Compound  Space group  Method  Result
CuAlSe2  P4_2/m, no. 84  PET-OMat-S+D3(BJ) (machine-learned potential)  heat of formation -0.44 eV per atom
Mg2Cd2Se3S  P1, no. 1  HSE06  theoretical band gap Eg 2.37 eV